With DFT-PBEsol, we obtain for the (11-20) surface of Al2GaP2As (P3m1) (7.8 Å film) an electron affinity (EA) of 4.4 eV.

With DFT-PBEsol, we obtain for RhSi (P21/c) (remark: doubtful) a density of electronic states g(E) within roughly 0.2 eV on either side of the Fermi level of 0.092 states/eV per atom.

With PBE0@PBE, we obtain for a freestanding sheet of ordered Bi2Se0.5Te2.5 (No. 6) (number of layers: 1) a theoretical Eg of 2.1 eV.

Calculations on the (010) face of ordered Ge0.5Si0.5O2 (No. 65) (slab thickness = 12.3 Å) with DFT-PBEsol yield a mean NN distance of 1.797 Å, a film thickness t from the outermost nuclear positions of 11.63 Å and a closest atom–atom distance of 1.701 Å.